{"formula": "Al7InGa2As4Sb6", "sg": "Pm", "xc": "GGA-PBE", "hole effective mass m_h* harmonically averaged over directions [mₑ]": 0.134}